* UWB4 (Cmmm): HSE12 mean density of states in a window of roughly ±0.4 eV centred on EF 0.227 states/eV per atom, spin polarisation of the electronic states near the Fermi level -15.56 %, maximum site-projected spin moment 1.611 μB
* NiZrP2 (P4/nmm), S-for-P substitution (8-fold site), 1 in 16: PBEsol mean density of states in a window of roughly ±0.4 eV centred on EF 0.486 states/eV per atom
* Cr23C6 (Fm-3m), Fe-for-Cr substitution (12-fold site), 1 in 23: PBEsol mean density of states in a window of roughly ±0.4 eV centred on EF 0.829 states/eV per atom
* Zr2In (P63/mmc), neutral H interstitial, 36-atom cell: AM05 mean density of states in a window of roughly ±0.4 eV centred on EF 1.000 states/eV per atom
* CaMg3Al8 (P3m1), neutral Al vacancy (site 3 of 4), 36-atom cell: PBEsol+D3(BJ) mean density of states in a window of roughly ±0.4 eV centred on EF 0.443 states/eV per atom
* WMoGeSi3 (P4/mmm): LDA mean density of states in a window of roughly ±0.4 eV centred on EF 0.161 states/eV per atom
* AlGe27C4 (Cm): r2SCAN mean density of states in a window of roughly ±0.4 eV centred on EF 0.111 states/eV per atom
* Y2Ir3Zn (R-3m): r2SCAN+rVV10 mean density of states in a window of roughly ±0.4 eV centred on EF 0.663 states/eV per atom
* MgLa14Bi (P4/mmm), neutral La vacancy (site 1 of 5), 32-atom cell: r2SCAN mean density of states in a window of roughly ±0.4 eV centred on EF 1.414 states/eV per atom
* Hf3NbCN2 (Imm2), neutral Hf vacancy (site 2 of 3), 35-atom cell: r2SCAN+SOC mean density of states in a window of roughly ±0.4 eV centred on EF 0.407 states/eV per atom
* BaGa3Al4 (P4/mmm), La-for-Ba substitution, 1 in 4: r2SCAN+SOC mean density of states in a window of roughly ±0.4 eV centred on EF 0.261 states/eV per atom
* V5Cr (Cmmm), Mn-for-vanadium substitution (site 2 of 3), 10% Mn: HSE12s mean density of states in a window of roughly ±0.4 eV centred on EF 0.693 states/eV per atom